PBEsol predicts that a neutral Cl vacancy in CsMnBiCl6 in P312 (27-atom cell, from the pure elements) has a formation energy of 2.75 eV.

PBEsol+DMFT gives the (100) facet of YNbSn in P4/nmm, tetragonal (4.2 Å film) a calculated electronic band gap of 0.00 eV.

PBEsol predicts that a neutral Cl vacancy (VCl) (next to 1 Cs, 3 K and 2 Rb) in CsRbK2Cl4 in P2/m, monoclinic (32-atom cell, from the pure elements) has a formation energy of 4.40 eV.

PBEsol predicts that Hf2PdZnGe2 in Pmc21, orthorhombic has a density of electronic states g(E) within roughly 0.4 eV on either side of the Fermi level of 0.511 states/eV per atom.